First-principles data

At the DFT-PBEsol level, TiCrN [P4/nmm] (remark: without LO-TO splitting) shows a highest optical phonon frequency at Γ of 643 cm^-1.

At the DFT-PBEsol level, BaCo2F6 [P-31m] (remark: without LO-TO splitting) shows a highest optical phonon frequency at Γ of 445 cm^-1.

According to DFT-PBEsol, AuSr₂ [Pnnm] (remark: without LO-TO splitting) has a highest optical phonon frequency at Γ of 131 cm^-1.

According to DFT-PBEsol, Y3CuZn2 [P4/mmm] (remark: without LO-TO splitting) has a highest optical phonon frequency at Γ of 156 cm^-1.